At the r²SCAN on r²SCAN+rVV10 geometries level, a surface Ru atom (bonded to H and 9 Ru; 1.2 Å below the adsorbate-free surface's top heavy atom) beside intact adsorbed GaMe3 on Ru(0001)-p(2×2)-O (θ = 1/4, hcp sites) (coverage 0.99 per nm²) (remark: at best metastable, as a reacted form is lower) shows a Q_Bader of Ru (ground state) of 0.06 e and a Q_Bader of Ru (final state, incl. core-hole charge) of -0.23 e.

At the r²SCAN on r²SCAN+rVV10 geometries level, a surface Ru atom (bonded to H, 6 Al and 4 Ru, and to Al of the adsorbate; 0.1 Å above the adsorbate-free surface's top heavy atom; one of 2 alike) beside intact adsorbed AlH3(NMe3) on bare (110) face of RuAl (coverage 1.00 per nm²) (remark: partly dissociated, with a bond stretched by over 18%) shows a Q_Bader of Ru (ground state) of -1.96 e and a Q_Bader of Ru (final state, incl. core-hole charge) of -1.78 e.